DFT results

Crystal, Case, Method, Remark, Result
α-cristobalite SiO2(101) with 4.9 Si-CH3 per nm², "etch step (*O)3Si(CH3) + H2O(g) → (*O)3Si(OH) + CH4(g) (H2O replacing CH3), 1.63 nm² cell", r²SCAN+rVV10, charges from the smooth valence density, QTAIM charge of the reacting Si atom in the transition state 3.19 e; QTAIM charge of the reacting C atom in the transition state -0.62 e; QTAIM charge of the reacting O atom in the transition state -1.38 e; QTAIM charge of the reacting H atom in the transition state 0.43 e
a-Si3N4 surface bearing 4.3 NH2 groups and 4.3 NH groups per nm², "reaction [C2H3O2]* + HfCl4 → Cl* + [C2H3O2]HfCl3 at a full inhibitor layer of acetic acid (bound by AcOH + NH2* → C2H3O2* + NH3; 4.3 per nm²), 1.16 nm² cell", r²SCAN+rVV10, one patch of a glass that a learned potential made; the slab has a lower form, q_Bader of the reacting Si atom at the transition state 3.09 e; q_Bader of the reacting O atom at the transition state -1.27 e; q_Bader of the reacting Hf atom at the transition state 2.55 e; q_Bader of the reacting Cl atom at the transition state -0.72 e